Calculated properties

Ba5Nb5O14 (P2/m) / DFT-r2SCAN / enthalpy of formation: -2.98 eV atom⁻¹
Sn4Ag2Ca5 (#55) / DFT-r2SCAN / enthalpy of formation: -0.60 eV atom⁻¹
NiYSi (#194), non-spin-polarized / DFT-r2SCAN / enthalpy of formation: -0.82 eV atom⁻¹
CsRb2VSe3S (Pnma) / r²SCAN+rVV10 / enthalpy of formation: -1.33 eV atom⁻¹
T2-Al2MgC2 / r²SCAN+rVV10 / enthalpy of formation: -0.20 eV atom⁻¹
SrNb2O4 (Pbcm), no spin / DFT-r2SCAN / enthalpy of formation: -2.89 eV atom⁻¹
InAsO4 (Pnma) / r²SCAN+rVV10 / enthalpy of formation: -1.64 eV atom⁻¹ [measured: InAsO4 (phase not stated): formation enthalpy = -233.8 kcal/mol (298 K)]
AgAs2O6 (#12) / DFT-r2SCAN / enthalpy of formation: -1.04 eV atom⁻¹
Hf2GeSeS4 (#11) / DFT-r2SCAN / enthalpy of formation: -1.41 eV atom⁻¹
As3Se2 (#166) / vdW-DF-cx / enthalpy of formation: -0.04 eV atom⁻¹
Fe6Mn6Mg11O32 (#155) / r²SCAN+U / enthalpy of formation: -2.30 eV atom⁻¹
Ga2ZnSiAs4 (#121) / DFT-r2SCAN / enthalpy of formation: -0.37 eV atom⁻¹
ZrMg2O4 (#91) / DFT-r2SCAN / enthalpy of formation: -3.24 eV atom⁻¹
VO2F·H2O (Pc) / r²SCAN+rVV10 / enthalpy of formation: -2.00 eV atom⁻¹
FeMn (#51) / DFT-r2SCAN / enthalpy of formation: 0.14 eV atom⁻¹
Ta6Yb2C7 (#164) / DFT-r2SCAN / enthalpy of formation: -0.61 eV atom⁻¹
Sr2GdOsO6 (C2/m) / DFT-r2SCAN / enthalpy of formation: -2.70 eV atom⁻¹
BaO (P-6m2) / r²SCAN+rVV10 / enthalpy of formation: -2.72 eV atom⁻¹ [measured: BaO (Fm-3m): formation enthalpy = -558 kJ/mol (298 K)]
AlVSi14C16 (#156) / DFT-r2SCAN / enthalpy of formation: -0.21 eV atom⁻¹
AlMo3Ti2 (#164) / DFT-r2SCAN / enthalpy of formation: -0.02 eV atom⁻¹
RuV2B2 (#59) / DFT-PBEsol / enthalpy of formation: -0.67 eV atom⁻¹
Sr6Ge2OS (P21/c) / HSEsol / enthalpy of formation: -1.35 eV atom⁻¹
Ba3Ge4Te (Pnma) / r²SCAN+rVV10 / enthalpy of formation: -0.98 eV atom⁻¹
FeMg11GdSi11O36 (#6) / DFT-r2SCAN / enthalpy of formation: -2.78 eV atom⁻¹
Ni3Be2 (R-3m) / DFT-PBEsol / enthalpy of formation: -0.36 eV atom⁻¹
Zn2PCl (I-42d) / HSEsol / enthalpy of formation: -0.62 eV atom⁻¹
Ga7MnZnAg7O8S8 (#1) / DFT-r2SCAN / enthalpy of formation: -1.07 eV atom⁻¹
CsAs3O6 (#1) / DFT-HSE06 / enthalpy of formation: -1.35 eV atom⁻¹
ZnGeN2 (#26) / DFT-r2SCAN / enthalpy of formation: -0.31 eV atom⁻¹
Al4HfC4 (#164) / r²SCANh / enthalpy of formation: -0.42 eV atom⁻¹
ZnNiLa (#189) / DFT-PBEsol / enthalpy of formation: -0.36 eV atom⁻¹
AlGaZnO4 (#91) / DFT-r2SCAN / enthalpy of formation: -2.45 eV atom⁻¹